{"compound": "TiPd2Zn", "space_group": "P4/mmm", "system": "+3% biaxial strain in the (001) plane", "method": "GGA-PBEsol", "mean density of states in a window of roughly ±0.2 eV centred on EF [states/eV per atom]": 0.834, "⟨vF⟩ [10⁵ m/s]": 3.070, "energy relative to the unstrained structure [meV/atom]": 19.39, "average in-plane stress (tensile positive) [GPa]": 7.863}
{"compound": "TiMoNi2Si4", "space_group": "P2/m", "method": "GGA-PBE", "mean atomic volume [Å³ per atom]": 13.4}
{"compound": "MoSTe", "space_group": "R3m", "system": "+2.4% biaxial strain in the (0001) plane", "method": "vdW-DF-cx", "energy relative to the unstrained structure [meV/atom]": 14.55, "average in-plane stress (tensile positive) [GPa]": 4.580}
{"compound": "CaRuO3", "space_group": "Imma", "method": "r²SCAN", "remark": "doubtful", "formation energy per atom [eV per atom]": -2.05}